Computed values

Formula	Space group	Case	Theory	Remark	m<sub>e</sub>* [m₀]
orthorhombic SiSe<sub>2</sub>	Ibam, orthorhombic	-	rev-vdW-DF2	doubtful: it relaxed to a cell whose proportions differ from the given one's by over 8%	0.58
SrPbO3	R-3c	-	DFT-PBEsol	-	0.50
tetragonal AuCs<sub>2</sub>H<sub>5</sub>	I4mm, tetragonal	-	MS2	-	0.82
tetragonal NbAlSr<sub>2</sub>O<sub>6</sub>	P4/mmm, tetragonal	-	HLE17	doubtful	0.47
monoclinic C<sub>6</sub>H<sub>4</sub>ClNO	P2<sub>1</sub>, monoclinic	-	mTASK	doubtful	4.86
monoclinic Bi<sub>2</sub>SrO<sub>4</sub>	C2/m, monoclinic	biaxially strained by -3% in the (100) plane, cell otherwise fixed	rev-vdW-DF2	-	0.51
monoclinic C<sub>22</sub>H<sub>14</sub>N<sub>2</sub>	P2<sub>1</sub>/c, monoclinic	-	rVV10	-	1.45
C6Cl6	P21/c	+0.5% biaxial strain in the (100) plane	DFT (LDA)	doubtful	4.57
tetragonal MoHgO<sub>4</sub>	I4<sub>1</sub>/a, tetragonal	-	DFT-HSE06	-	0.57
tetragonal VLaO<sub>4</sub>	-	-2% strain applied along the [100] axis	DFT-PBEsol	-	1.17
orthorhombic Zn<sub>3</sub>CdSe<sub>2</sub>Te<sub>2</sub>	Pmm2, orthorhombic	-	optB88-vdW	-	0.06
triclinic C<sub>7</sub>H<sub>5</sub>NS<sub>5</sub>	P-1, triclinic	-1% strain applied along the [100] axis	rVV10	-	1.31